Calculated properties

Within r2SCAN, CaNiSn3 (space group I4mm) is found to have a density of 6.367 g/cc, a mean distance to the closest neighbouring atom of 2.670 Å, a cell length a of 4.678 Å, a c lattice constant of 10.84 Å and a ⟨d⟩ from the Ca site to its 17 NNs of 3.577 Å.
Within r2SCAN, VFe4AlSn2 (space group R-3m) is found to have a density of 8.641 g/cc, a mean distance to the closest neighbouring atom of 2.544 Å, a cell length a of 4.176 Å, a c lattice constant of 20.56 Å and a ⟨d⟩ from the Sn site to its 8 NNs of 2.562 Å.
Within r2SCAN, hexagonal FrYS2 (space group P6_3/mmc) is found to have a density of 5.219 g/cc, a mean distance to the closest neighbouring atom of 2.974 Å, a cell length a of 4.105 Å, a c lattice constant of 16.40 Å and a ⟨d⟩ from the Y site to its 6 NNs of 2.782 Å.
Within HSE06, MgHgSiGeAs4 (space group I-4) is found to have a density of 5.336 g/cc, a mean distance to the closest neighbouring atom of 2.440 Å, a cell length a of 5.920 Å, a c lattice constant of 11.11 Å, a Si–neighbour distance averaged over the 4 closest atoms of 2.364 Å and a Ge–neighbour distance averaged over the 4 closest atoms of 2.443 Å.
Within r2SCAN, rhombohedral Ca2Au3Si (space group R-3m) is found to have a density of 9.659 g/cc, a mean distance to the closest neighbouring atom of 2.823 Å, a cell length a of 5.727 Å, a c lattice constant of 12.69 Å and a ⟨d⟩ from the Au site to its 12 NNs of 3.014 Å.
tetragonal Nb2PtCu (space group I4/mmm) was studied in r2SCAN, where its density equals 11.86 g/cc, its mean distance to the closest neighbouring atom equals 2.761 Å, its cell length a equals 3.905 Å, its c lattice constant equals 8.160 Å and its ⟨d⟩ from the Cu site to its 12 NNs equals 2.803 Å.
tetragonal ZnCdAt4 (space group I-4) (SL with (m, n) = (1, 1)) was studied in r2SCAN, where its density equals 6.360 g/cc, its mean distance to the closest neighbouring atom equals 2.753 Å, its cell length a equals 6.610 Å, its c lattice constant equals 12.16 Å, its Zn–neighbour distance averaged over the 4 closest atoms equals 2.722 Å and its Cd–neighbour distance averaged over the 4 closest atoms equals 2.908 Å.
monoclinic In2AlGa3As4P2 (space group Cm) was studied in HSE06, where its density equals 4.801 g/cc, its mean distance to the closest neighbouring atom equals 2.468 Å, its cell length a equals 21.21 Å, its b lattice parameter equals 4.066 Å, its c lattice constant equals 7.034 Å and its lattice angle β of the conventional cell equals 109.3 °.